Pd2AgSb, (110) film, about 9 Å thick (on the ordered crystal's own axes) | DFT (PBEsol) (remark: doubtful) | electronic DOS in a window of about ±0.2 eV centered on the Fermi energy 0.501 states/eV per atom